According to PBE, MoPt (Pmma) has a formation energy of -0.33 eV per atom.
According to PBEsol, Na2LiSb (P63mc) has a formation energy of -0.44 eV per atom.
At the LDA level, ZrWN (P3m1) shows a formation energy of -1.06 eV per atom.
According to PBEsol, TiW7 (Im-3m) has a formation energy of -0.07 eV per atom.
According to PBE, TiNb2N3 (P-6m2) has a formation energy of -1.25 eV per atom.
According to PBEsol, MoCu (P4/nmm) has a formation energy of 0.25 eV per atom.
At the PBE level, Nb2CSn MAX phase (remark: doubtful: it includes the strain energy of another functional's geometry) shows a formation energy of -0.50 eV per atom.
According to LDA, NaGe2 (P-3m1) has a formation energy of -0.03 eV per atom.
At the PBE level, Hf2ZrC2N (P-3m1) shows a formation energy of -1.29 eV per atom.
According to r²SCAN, Hf3TiN4 (P4/mmm) (remark: doubtful: it includes the strain energy of another functional's geometry) has a formation energy of -1.97 eV per atom.
At the AM05 level, Heusler ZrCu2Al (Fm-3m) shows a formation energy of -0.37 eV per atom.
According to r²SCAN, TaN (P-62m) has a formation energy of -1.35 eV per atom. When TaN (hexagonal) is measured, the formation enthalpy is -251 kJ/mol (298 K).